Computed values

## TiV3O8 in Pm, neutral O vacancy (site 4 of 8), 24-atom cell
HISS results
calculated energy gap between occupied and unoccupied states: 0.692 eV
net spin magnetisation per cell: 8 μB
maximum local spin moment: 1.496 μB

## CoS2O6F2 in P-3, neutral F vacancy, 33-atom cell
HSE06 results
calculated energy gap between occupied and unoccupied states: 2.555 eV
net spin magnetisation per cell: 8 μB
maximum local spin moment: 2.704 μB

## wolframite-type MgWO4, Bi substituting for Mg (Bi_Mg), substituted fraction x = 1/4
M08-SO results
calculated energy gap between occupied and unoccupied states: 3.420 eV
net spin magnetisation per cell: 1 μB
maximum local spin moment: 0.739 μB

## monoclinic CsTaP2O8 in C2/m, N substituting for O (N_O) (site 2 of 3), substituted fraction x = 1/24
LDA results
calculated energy gap between occupied and unoccupied states: 0.164 eV

## In7N2PAs4 in Imm2, neutral As vacancy (site 4 of 4), 28-atom cell
HSE06 results
calculated energy gap between occupied and unoccupied states: 0.000 eV

## rhombohedral Ga2Al2BAs5 in R3m, neutral vacancy on the Ga sublattice (V_Ga) (site 2 of 2), 40 atoms per supercell
HSE06 results
calculated energy gap between occupied and unoccupied states: 0.000 eV

## trigonal AcCuTeO6 in P312, neutral vacancy on the O sublattice (V_O), 27 atoms per supercell
HSE06 results
remark: doubtful: two programs disagree under PBEsol
calculated energy gap between occupied and unoccupied states: 2.411 eV
net spin magnetisation per cell: 4 μB
maximum local spin moment: 1.117 μB

## CuSiO3 in Pmma
HSE06 results
remark: not the ground state
calculated energy gap between occupied and unoccupied states: 3.804 eV
maximum local spin moment: 0.777 μB

## Ga2TeSe in P-6m2, neutral Ga vacancy (next to 1 Ga and 3 Se), 32-atom cell
rev-vdW-DF2 results
remark: doubtful: the moment doesn't fit the electron count, so bands are partly filled on this k-mesh
calculated energy gap between occupied and unoccupied states: 0.000 eV

## orthorhombic B7N4P3 in Imm2, C substituting for N (C_N) (site 3 of 4), 25% C doping
PBEsol results
calculated energy gap between occupied and unoccupied states: 0.000 eV

## monoclinic Ag2HgSnS2Se2 in C2
LDA results
calculated energy gap between occupied and unoccupied states: 0.000 eV

## Cd4HgS3Te2 in Cm, P substituting for Te (site 1 of 2), 1 in 6
vdW-DF results
calculated energy gap between occupied and unoccupied states: 0.000 eV

## trigonal SrRu2O6 in P-31m, In substituting for Ru (In_Ru), 16.7% In doping
PBEsol results
remark: doubtful: the moment doesn't fit the electron count, so bands are partly filled on this k-mesh
calculated energy gap between occupied and unoccupied states: 0.000 eV

## rhombohedral In2AlN3 in R3, C substituting for N (C_N) (site 2 of 4), substituted fraction x = 1/24
HSE06 results
calculated energy gap between occupied and unoccupied states: 0.621 eV
net spin magnetisation per cell: 1 μB
maximum local spin moment: 0.287 μB

## FeSi2 in Cmce, W substituting for Fe (site 1 of 2), 12.5% W
PBEsol results
calculated energy gap between occupied and unoccupied states: 0.270 eV

## orthorhombic Cd2Hg2SeTe3 in Pmm2, Au substituting for Hg (Au_Hg), substituted fraction x = 1/8
r2SCAN results
calculated energy gap between occupied and unoccupied states: 0.000 eV

## YVO3 in Pnma, Br substituting for O (4-fold site), 1 in 24
HSE06 results
calculated energy gap between occupied and unoccupied states: 0.442 eV
net spin magnetisation per cell: 17 μB
maximum local spin moment: 1.870 μB

## hexagonal Sn2WMoS8 in P-6m2, Cl substituting for S (Cl_S) (site 2 of 4), 12.5% Cl doping
PBEsol+SOC results
calculated energy gap between occupied and unoccupied states: 0.000 eV

## trigonal InGaAlSb3 in P3m1, neutral F in an interstitial position (F_i), 36 atoms per supercell
OFR2 results
calculated energy gap between occupied and unoccupied states: 0.000 eV

## wurtzite InAs in P6_3mc, Si substituting for As (Si_As), 4.17% Si doping
r2SCAN+D3(BJ) results
calculated energy gap between occupied and unoccupied states: 0.000 eV

## Bi3InTe6 in Cm, Ge substituting for Bi (site 3 of 3), 1 in 9
rVV10 results
calculated energy gap between occupied and unoccupied states: 0.000 eV

## tetragonal GeO2 in I4/m, vanadium substituting for Ge, 8.33% V doping
r2SCAN50 results
calculated energy gap between occupied and unoccupied states: 7.364 eV
net spin magnetisation per cell: 1 μB
maximum local spin moment: 0.873 μB

## trigonal In2SeS in P3m1, Te substituting for Se (Te_Se) (site 2 of 3), substituted fraction x = 1/9
rVV10 results
calculated energy gap between occupied and unoccupied states: 0.000 eV

## tetragonal K3VO8 in I-42m, Ta substituting for vanadium (Ta_V), substituted fraction x = 1/4
DD-PBE0 results
calculated energy gap between occupied and unoccupied states: 5.118 eV

## triclinic In4GaP2Sb3 in P1, neutral vacancy on the P sublattice (V_P) (next to 4 In), 30 atoms per supercell
MS-B86bl results
calculated energy gap between occupied and unoccupied states: 0.000 eV

## ZrTi3Se8, neutral antisite Zr on the Ti sublattice (Zr_Ti) in a sheet, 36 atoms per supercell
HSE06 results
calculated energy gap between occupied and unoccupied states: 0.397 eV

## monoclinic Sb6STe8 in Cm, neutral antisite Te on the Sb sublattice (Te_Sb) (site 2 of 4), 30 atoms per supercell
HSE06+D3(BJ) results
calculated energy gap between occupied and unoccupied states: 0.000 eV

## tetragonal Na2LiTaS4 in P-42m, Mo substituting for Ta (Mo_Ta), substituted fraction x = 1/4
DSH results
calculated energy gap between occupied and unoccupied states: 3.684 eV
net spin magnetisation per cell: 1 μB
maximum local spin moment: 0.866 μB

## Pt4S3Se4Te in P1
HSE06+D3(BJ) results
remark: doubtful: it relaxed to a cell whose proportions differ from the given one's by over 8%
calculated energy gap between occupied and unoccupied states: 0.000 eV

## trigonal SiC in P3m1, Ir substituting for Si (Ir_Si) (site 5 of 5), substituted fraction x = 1/20
LDA results
calculated energy gap between occupied and unoccupied states: 0.000 eV

## monoclinic Ga4Al4NP7 in Cm, neutral vacancy on the P sublattice (V_P) (site 3 of 7), 32 atoms per supercell
HSE06 results
calculated energy gap between occupied and unoccupied states: 0.000 eV

## cubic Cs2TlTiCl6 in Fm-3m, Ru substituting for Ti (Ru_Ti), substituted fraction x = 1/4
r2SCAN results
remark: doubtful: the run may have ended in a false, metastable or unconverged electronic or spin state
calculated energy gap between occupied and unoccupied states: 0.000 eV